{"compound": "BiSbSe3", "space_group": "R3m", "system": "2D slab, 1 layer", "method": "PBE+D3(BJ)", "ΔH_f [eV/atom]": -0.3}
{"compound": "Sc2GaAlS6", "space_group": "Cm", "method": "DFT (LDA)", "remark": "doubtful: it includes the strain energy of another functional's geometry", "ΔH_f [eV/atom]": -1.5}
{"compound": "AgGaO2", "space_group": "P3m1", "method": "MACE-MPA-0 (machine-learned potential)", "ΔH_f [eV/atom]": -1.1}
{"compound": "Pt3Ni3Ge2Si", "space_group": "Pm", "method": "DFT-PBE", "ΔH_f [eV/atom]": -0.4}